r²SCAN run on terbium disulfide in #129 finished: absorption of a small sphere in water (400 to 700 nm) = 30 μm²/μm³, absorption of a small sphere in water (700 to 1350 nm) = 2.8 μm²/μm³
r²SCAN run on Pt4Rh4Ti in #8 finished: absorption of a small sphere in water (400 to 700 nm) = 8.4 μm²/μm³, absorption of a small sphere in water (700 to 1350 nm) = 2.3 μm²/μm³
r²SCAN run on Pb3NiY5 in #193 finished: absorption of a small sphere in water (400 to 700 nm) = 16 μm²/μm³, absorption of a small sphere in water (700 to 1350 nm) = 6.2 μm²/μm³
r²SCAN run on Nb2Co3Rh3 in Pmmm finished: absorption of a small sphere in water (400 to 700 nm) = 6.4 μm²/μm³, absorption of a small sphere in water (700 to 1350 nm) = 2.2 μm²/μm³
r²SCAN run on ZnRhSr3 in #59 finished: absorption of a small sphere in water (400 to 700 nm) = 26 μm²/μm³, absorption of a small sphere in water (700 to 1350 nm) = 9.2 μm²/μm³
r²SCAN run on Al3Mg in #221 finished: absorption of a small sphere in water (400 to 700 nm) = 3.5 μm²/μm³, absorption of a small sphere in water (700 to 1350 nm) = 1.7 μm²/μm³
r2SCAN+rVV10 run on PdPtAuTe4 in Imma finished: absorption of a small sphere in water (400 to 700 nm) = 18 μm²/μm³, absorption of a small sphere in water (700 to 1350 nm) = 6.3 μm²/μm³
r²SCAN run on La2SbO2 in #139 finished: absorption of a small sphere in water (400 to 700 nm) = 4.4 μm²/μm³, absorption of a small sphere in water (700 to 1350 nm) = 29 μm²/μm³